Relaxed structures from a DFT study of the reaction NH3* + Cl* → NH2* + HCl* on Rh(211) precovered with 5.6 Cl per nm²

They can include metastable forms and reference structures, such as a clean host or a free molecule. Learned potentials proposed many of the starting structures, and made any amorphous part.

A slab (Cl6Rh72), relaxed in rev-vdW-DF2 with the first 36 atoms held:
78
Lattice="10.4379 0 0 -2.0876 10.227 0 0 0 25" pbc="T T F"
Rh 9.394 0.852 6
Rh 7.307 2.557 6
Rh 5.219 4.261 6
Rh 3.131 5.966 6
Rh 1.044 7.67 6
Rh -1.044 9.375 6
Rh 3.479 0 6.778
Rh 1.392 1.704 6.778
Rh -0.696 3.409 6.778
Rh 7.654 5.114 6.778
Rh 5.567 6.818 6.778
Rh 3.479 8.523 6.778
Rh 5.915 0.852 7.556
Rh 3.827 2.557 7.556
Rh 1.74 4.261 7.556
Rh -0.348 5.966 7.556
Rh 8.002 7.67 7.556
Rh 5.915 9.375 7.556
Rh 0 0 8.334
Rh 8.35 1.704 8.334
Rh 6.263 3.409 8.334
Rh 4.175 5.114 8.334
Rh 2.088 6.818 8.334
Rh 0 8.523 8.334
Rh 2.436 0.852 9.112
Rh 0.348 2.557 9.112
Rh 8.698 4.261 9.112
Rh 6.611 5.966 9.112
Rh 4.523 7.67 9.112
Rh 2.436 9.375 9.112
Rh 6.959 0 9.89
Rh 4.871 1.704 9.89
Rh 2.783 3.409 9.89
Rh 0.696 5.114 9.89
Rh -1.392 6.818 9.89
Rh 6.959 8.523 9.89
Rh 7.298 2.545 10.641
Rh 5.211 4.25 10.64
Rh 3.122 5.95 10.639
Rh 1.031 7.656 10.644
Rh -1.052 9.37 10.644
Rh 9.385 0.839 10.65
Rh 1.364 1.701 11.432
Rh 9.728 3.397 11.406
Rh 5.548 6.796 11.443
Rh 3.471 8.504 11.4
Rh 1.387 10.198 11.428
Rh 7.644 5.091 11.453
Rh 5.911 0.855 12.185
Rh 3.834 2.562 12.198
Rh 1.725 4.269 12.205
Rh -0.336 5.959 12.236
Rh 8.02 7.679 12.18
Rh 5.911 9.382 12.206
Rh 8.34 1.676 12.999
Rh 6.259 3.414 12.998
Rh 4.171 5.106 12.994
Rh 2.078 6.806 12.976
Rh -0.011 8.529 12.997
Rh 8.35 10.222 13.028
Rh 2.442 0.853 13.683
Rh 0.332 2.511 13.73
Rh 8.666 4.216 13.717
Rh 6.608 5.946 13.719
Rh 4.497 7.643 13.691
Rh 2.382 9.357 13.718
Rh 2.833 3.355 14.44
Rh 6.944 8.531 14.435
Rh 7.017 0.042 14.485
Rh 4.839 1.748 14.462
Rh 9.001 6.861 14.479
Rh 0.842 5.221 14.59
Cl 9.623 3.271 15.699
Cl 3.482 8.458 15.7
Cl 7.004 6.731 16.036
Cl 0.204 6.995 16.111
Cl 6.39 1.587 16.189
Cl 2.482 4.593 16.319
